{"formula": "AgLuSSe", "sg": "I4₁md", "xc": "DFT-PBE", "harmonic average of the effective mass of holes over crystal directions [mₑ]": 0.542}
{"formula": "ordered ZnS₀.₇₅Te₀.₂₅", "sg": "Cm", "case": "ε_biax = -1% in the (001) plane", "xc": "DFT-PBEsol", "remark": "doubtful", "harmonic average of the effective mass of holes over crystal directions [mₑ]": 0.324}
{"formula": "ordered SrClBr₀.₅I₀.₅", "sg": "R3m", "case": "ε_biax = +3.6% in the (0001) plane", "xc": "GLLB-SC", "harmonic average of the effective mass of holes over crystal directions [mₑ]": 1.948}
{"formula": "HfO₄Si", "sg": "R-3m", "case": "+1.5% biaxial (0001) strain at constant perpendicular cell length", "xc": "DFT-PBE", "remark": "doubtful", "harmonic average of the effective mass of holes over crystal directions [mₑ]": 1.924}
{"formula": "Cl₂CuNa", "sg": "P4/mmm", "xc": "r²SCAN+D3(BJ)", "harmonic average of the effective mass of holes over crystal directions [mₑ]": 1.052}
{"formula": "NaNbSe2", "sg": "P63/mmc", "case": "+1.2% biaxial strain in the (0001) plane", "xc": "DFT-r2SCAN", "harmonic average of the effective mass of holes over crystal directions [mₑ]": 0.707}
{"formula": "Cl₄Zr", "sg": "P2/c", "case": "at 3 GPa", "xc": "r²SCAN+D3(BJ)", "remark": "doubtful", "harmonic average of the effective mass of holes over crystal directions [mₑ]": 1.344}
{"formula": "NaIO2H2", "sg": "Cmcm", "case": "on the lattice of NaIO2F2", "xc": "LAK", "remark": "doubtful", "harmonic average of the effective mass of holes over crystal directions [mₑ]": 2.276}
{"formula": "In2Ge2O5", "sg": "P-3m1", "xc": "DFT-r2SCAN", "harmonic average of the effective mass of holes over crystal directions [mₑ]": 1.261}
{"formula": "Ba₂Bi₂O₂Se₃", "sg": "C2/m", "case": "+1.5% [010] uniaxial strain", "xc": "DFT-PBE", "harmonic average of the effective mass of holes over crystal directions [mₑ]": 0.430}
{"formula": "ordered K₀.₅Li₀.₅HS", "sg": "P-4m2", "case": "at 8 GPa", "xc": "PBE+D3(BJ)", "harmonic average of the effective mass of holes over crystal directions [mₑ]": 1.648}
{"formula": "AsCuF₄", "sg": "R-3m", "xc": "DFT-PBE", "remark": "doubtful", "harmonic average of the effective mass of holes over crystal directions [mₑ]": 5.371}